- CsLiClBr (space group R3m): PET-OMat-S+D3(BJ) (machine-learned potential) second-order elastic constant C11 4.02 GPa, second-order elastic constant C12 31.87 GPa, second-order elastic constant C13 15.00 GPa, second-order elastic constant C33 47.06 GPa, second-order elastic constant C44 8.27 GPa